Formula  Space group  System  Method  Result
Zn4SeTe3  Pmm2  -  DFT-PBEsol  formation energy -0.45 eV atom⁻¹
WS2  -  freestanding sheet, uniaxial ΔL/L0 = +0.8% along the in-plane direction orthogonal to a shortest lattice vector  DFT-PBE  lowest Γ-point phonon frequency excluding acoustic modes (imaginary reported as negative) 285.2 cm^-1
CsBa2AsCl2  P-6m2  +0.75% [11-20] uniaxial strain  HSE06@PBE  computed Eg 1.65 eV
Ga3Al4PAs6  Cm  biaxial ε∥ = -1%, (100) plane  DFT-PBE  mean atomic volume 22.9 Å3/atom
cubic BaTiO3  Pm-3m  biaxial ε∥ = +2.4%, (001) plane  PET-OMat-S (machine-learned potential)  energy relative to the unstrained structure 13.16 meV atom⁻¹; mean in-plane stress (negative in compression) 6.394 GPa
GeSi5  P3m1  -  HSE06@PBE  computed Eg 1.09 eV
Ta5Fe2Co3C5  Pmmn  -  DFT-PBE  net spin moment 0.11 μB/atom
Fe2Pt3Ni3  C2/m  -  MACE-MPA-0 (machine-learned potential)  Hill-averaged shear modulus GH 74.46 GPa; VRH Young's modulus 199.4 GPa; Voigt-Reuss-Hill Poisson ratio ν_VRH 0.339; speed of sound (longitudinal, polycrystalline) 4.731 km s⁻¹; speed of sound (shear waves, polycrystal) 2.334 km s⁻¹; Debye temperature from elastic wave velocities 329.6 K